| Formula | System | Theory | Remark | Initial-state Ga 1s binding-energy shift (relative to its element's mean in the defect-free film) [eV] | Initial-state Ga 1s binding-energy shift (relative to the same atom without the defect) [eV] |
|---|---|---|---|---|---|
| amorphous In-Ga-O with In:Ga = 1:5 | Ga atom (bonded to 4 O and 1 H; to 4 O without the defect; 1.73 Å from the defect) at an O vacancy holding one H (charge +1; as H on metal; the missing O was bonded to 1 In and 2 Ga; nearest metals Ga at 1.7 Å, Ga at 1.8 Å, In at 2.6 Å, Ga at 3.3 Å and In at 3.7 Å) | r2SCAN | not checked against measurements; a learned potential made the glass; without the cell's charged background, about 0.2 eV higher per unit of positive charge; with the core hole its sign may differ | 0.67 | 0.66 |